First-principles data

HF-promoted aqueous-phase hydrolysis of the Si-O linkage in the SiF3-OSiH3 cluster representing SiO2, 3 further explicit waters, etchant at 1 mol/L, associative path
functional: r2SCAN-D4/SMD//B3LYP-D4
remark: this method missed its lab check
ΔG_TS4 relative to the sum of the isolated reactants (Si-O scission, T = 25 °C): 33.9 kJ mol⁻¹
free energy of the product complex with respect to the isolated reactants at 25 °C: 20.6 kJ mol⁻¹

H3O⁺-assisted cleavage of the Si–N bond of Si(NH2)3-NHSiH3 (a Si3N4 model cluster) by HF in water, 3 further explicit waters, etchant at 1 mol/L, its parts already together, associative path
functional: LC-ωPBE-D3(BJ)/SMD//B3LYP-D4
remark: this method missed its lab check; in ωB97M-V/SMD it lies below a neighboring minimum, so is no barrier from that side
Gibbs free energy change at 25 °C from the separated reactants to transition state 4 (H-transfer step): -123.8 kJ mol⁻¹

aqueous cleavage of the Ti-N bond of Ti(OOH)(OH)2-NHTi(OH)3 (a cluster model of titanium nitride in peroxide) by HO2⁻ (keeping its O-O bond), 3 further explicit waters, etchant at 1 mol/L, a path on which the metal first binds the new group
functional: LC-ωPBE-D3(BJ)/SMD//B3LYP-D4
remark: this method missed its lab check; includes the metal's uptake of water; the metal may hold too few waters; forms with a further bridge, which can be much lower, were left out
ΔG_TS4 relative to the sum of the isolated reactants (Ti-N scission, T = 25 °C): -32.5 kJ mol⁻¹
free energy of the product complex with respect to the isolated reactants at 25 °C: -113.2 kJ mol⁻¹

Si-Si bond-breaking attack of HF2⁻(aq) on the SiH2(OH)-Si(OH)3 cluster model of silicon, 3 further explicit waters, etchant at 1 mol/L, associative path
functional: ωB97M-V/C-PCM//B3LYP-D4
remark: this method missed its lab check; in ωB97M-V/SMD it lies below a neighboring minimum, so is no barrier from that side
Gibbs free energy change at 25 °C from the separated reactants to transition state 4 (H-transfer step): 46.1 kJ mol⁻¹

aqueous cleavage of the Si-O bond of SiF3-OSi(CH3)3 (a cluster model of a silylated oxide or low-k film) by acid hydrolysis with H3O⁺, 3 further explicit waters, etchant at 1 mol/L, associative path
functional: ωB97M-V/C-PCM//B3LYP-D4
remark: this method missed its lab check; the vibrations don't confirm a saddle
ΔG_TS4 relative to the sum of the isolated reactants (Si-O scission, T = 25 °C): 88.5 kJ mol⁻¹

In–P bond oxidation in In(OH)2(H2O)-PH2 (InP model cluster) by aqueous HO2⁻, 3 further explicit waters, etchant at 1 mol/L, multistep oxidation
functional: ωB97M-V/C-PCM//B3LYP-D4
remark: this method missed its lab check; includes the metal's uptake of water; the metal may hold too few waters
ΔG_TS4 relative to the sum of the isolated reactants (In-P scission, T = 25 °C): -342.5 kJ mol⁻¹
free energy of the product complex with respect to the isolated reactants at 25 °C: -362.2 kJ mol⁻¹

H3PO4-promoted aqueous-phase hydrolysis of the Si-O linkage in the Si(OH)F2-OSi(OH)3 cluster representing SiO2, 3 further explicit waters, etchant at 1 mol/L, associative path
functional: ωB97M-V/C-PCM//B3LYP-D4
remark: this method missed its lab check
ΔG_TS4 relative to the sum of the isolated reactants (Si-O scission, T = 25 °C): 67.3 kJ mol⁻¹
free energy of the product complex with respect to the isolated reactants at 25 °C: 18.7 kJ mol⁻¹

aqueous oxidation of the Si-P bond of SiH2(OH)-PH2 (a cluster model of phosphorus-doped silicon) by peracetic acid, 3 further explicit waters, etchant at 1 mol/L, multistep oxidation
functional: ωB97M-V/C-PCM//B3LYP-D4
remark: this method missed its lab check
ΔG(TS4) vs. separated reactants (Si-O formation, 25 °C): -281.3 kJ mol⁻¹
Gibbs energy of the fourth intermediate relative to the separated reactants (adduct after the oxidant has split, 25 °C): -293.7 kJ/mol
free energy of the product complex with respect to the isolated reactants at 25 °C: -399.3 kJ mol⁻¹